DFT results

We ran r²SCAN and HSE06 on CaIrSiO6 (P-31c) and found that its highest polar longitudinal frequency is 765 cm-1.
When K2CoO2 (P21/c) is calculated with r²SCAN+U and HSE06, the highest polar longitudinal frequency is 752 cm-1.
When Ca2BiInO6 (P2_1/c, #14) is calculated with DFT (r2SCAN), the highest polar longitudinal frequency is 654 cm-1.
We ran DFT (r2SCAN) on CuAsO2 (C2, #5) and found that its highest polar longitudinal frequency is 807 cm-1.